methyl-terminated amorphous SiO<sub>2</sub> with residual OH (2.8 Si-CH<sub>3</sub> and 1.4 OH per nm²), a model of SiOCH, reaction Ru(cymene)(chd) → Ru(cymene)* + chd (Ru(cymene)(chd) = (1,3-cyclohexadiene)(p-cymene)ruthenium), 1.45 nm² cell by r2SCAN+rVV10 (remark: not checked against measurements; one patch of a glass that a learned potential made; the slab may have a lower form) => overall energy change of reaction from isolated reactants to isolated products 3.01 eV
interstitial O in amorphous InGaZnO4 (cooled at 3 K/ps), at a site where it rests at charge 0 as a peroxide ion, with O bonded to Ga at 1.92 Å, In at 2.22 Å, and O bonded to Ga at 1.94 Å, In at 2.14 Å by hybrid DFT (HSE06) (remark: a learned potential made the glass; not checked against measurements, and a related check on crystals missed; a single hole may be bound too weakly; one site in one model) => U_eff -0.71 eV
Ru(cyclo[CH2CHCHCHCHCH])(CO)3 adsorbed on Ru(0001) precovered with 10.1 O per nm², 1.59 nm² cell by RPBE//rev-vdW-DF2 (remark: the same calculation in rev-vdW-DF2 missed its lab check on clean surfaces) => formation energy taking Ru(s), CH<sub>4</sub>(g), H<sub>2</sub>O(g) and H<sub>2</sub>(g) as the reference states 14.33 eV
hydroxylated m-HfO<sub>2</sub>(-111) slab with 2.3 singly coordinated and 2.3 bridge-bonded OH groups per nm² of surface, C atom (in C3H9HfO3; bonded to 3 H and O; one of 3 alike) of the adsorbed product of the step O-H* + Hf(OMe)4 → O-Hf(OMe)3* + MeOH, coverage 0.76 per nm² by PBEsol ΔSCF on r2SCAN+rVV10 geometries (remark: its lab check passed, but had no case like this; the product may have lower forms) => BE(C 1s) relative to E<sub>vac</sub> of the surface prior to adsorption (single-line experimental calibration) 291.91 eV